formula; space group; method; result; experimental value
Rb2Ni(CO3)2; R-3m; r²SCAN+U shifted to the HSE06 gap; "refractive index perpendicular to the c axis at 589 nm 1.73; c-axis refractive index at 589 nm 1.55"; -
Y2Ni4PdGa3; P-4m2; r2SCAN meta-GGA; "number of electrons in occupied 4s states per Ga atom 1.3; occupied Ga 4s band center relative to the Fermi level -7.00 eV; number of electrons in occupied 4p states per Ga atom 2.4; occupied Ga 4p band center relative to the Fermi level -3.05 eV"; -
Hf4IrAu; P4/mmm; r2SCAN meta-GGA; "elastic shear modulus 63.2 GPa; Young's modulus E 167 GPa; Poisson coefficient 0.32; mass density 15.6 g/cm^3; bulk modulus B 157 GPa; A^U 0.63"; -
SnB12H12; C2/c; r2SCAN meta-GGA; "distance between the nearest boron and hydrogen atoms 1.19 Å; distance between the nearest tin and hydrogen atoms 2.37 Å"; -
RbHSeO4; P1; r2SCAN meta-GGA; "formation energy relative to the convex hull 0.0 meV/atom; cohesive energy 3.62 eV per atom; mass density 3.39 g/cm^3"; density 3.38 g/cm³ (III, triclinic, 298 K, X-ray)
Ti6IrSn2; P-62m; r2SCAN meta-GGA; Fermi-level DOS including spin-orbit effects 0.50 per eV per atom; -
CaCuIn; P-62m; r2SCAN meta-GGA; "imaginary part of the interband dielectric function at 0.5 eV 57; imaginary part of the interband dielectric function at 0.75 eV 51; imaginary part of the interband dielectric function at 1 eV 29; imaginary part of the interband dielectric function at 1.25 eV 19; imaginary part of the interband dielectric function at 1.5 eV 17; imaginary part of the interband dielectric function at 2 eV 15"; -
K3Mo2Br9; P63/m; r²SCAN+U+rVV10; E_form -1.36 eV per atom; -
CsPd2Cl8; P2/m; r²SCAN+rVV10; "average Bader volume per Cs atom 37.5 Å^3; average Bader volume per Pd atom 13.3 Å^3; average Bader volume per Cl atom 28.1 Å^3"; -
Cs4Ce3YS8; R-3m; r²SCAN+rVV10; E_form -2.14 eV per atom; -
Hf2IrPt5; Pbam; r2SCAN meta-GGA; "distance between the nearest hafnium and iridium atoms 2.79 Å; distance between the nearest hafnium and platinum atoms 2.79 Å; nearest-neighbour Pt–Pt distance 2.81 Å"; -
Na4SrSi3O9; R32; r²SCAN shifted to the HSE06 gap; "long-wavelength index of refraction 1.57; electronic dielectric constant 2.47; real part of the complex refractive index at 589 nm 1.58; long-wavelength refractive-index anisotropy 0.001; birefringence at 589 nm 0.001; reciprocal dispersive power 64"; -
Fe3Sn2Ge; P6/mmm; r2SCAN meta-GGA; "Fe 3d PDOS at E_F (states/eV/Fe atom) 0.48; Sn 5s PDOS at E_F (states/eV/Sn atom) 0.075; Sn 5p PDOS at E_F (states/eV/Sn atom) 0.20; Ge 4s PDOS at E_F (states/eV/Ge atom) 0.022; Ge 4p PDOS at E_F (states/eV/Ge atom) 0.52"; -
Na2ScGaI6; R3; r²SCAN+rVV10; "mean Bader charge on sodium atoms 0.86 e; mean Bader charge on scandium atoms 1.81 e; mean Bader charge on gallium atoms 0.58 e; mean Bader charge on iodine atoms -0.69 e"; -
UCoAs2; P4/nmm; r2SCAN meta-GGA; density of electronic states at ε_F 0.56 per eV per atom; -
LaCuSnTeSe2; Cmcm; r²SCAN+rVV10; "electric field gradient V_zz at Se 6.55 ×10²¹ V/m²; η_Q(Se) 0.65"; -